Computed values

HSE06 run on cubic yttrium oxide, Ge_Y-F_O associate, q = -1, S = 1/2, 6-fold coordinated Y site with a mean O–Y distance of 2.28 Å, approximate C1 symmetry finished: combined contribution of all fluorine atoms to the net spin magnetisation = 0.00 electrons, combined contribution of all germanium atoms to the net spin magnetisation = 0.54 electrons, combined contribution of all oxygen atoms to the net spin magnetisation = 0.29 electrons, combined contribution of all yttrium atoms to the net spin magnetisation = 0.17 electrons